First-principles data

AlCl on clean Cu(111), molecular adsorption, coverage 1.14 nm⁻² / r2SCAN+rVV10 / shortest bond length between an Al atom of the adsorbate and an Cu atom of the surface 2.39 angstrom / largest change in Al–Cl bond distance upon adsorption -0.057 angstrom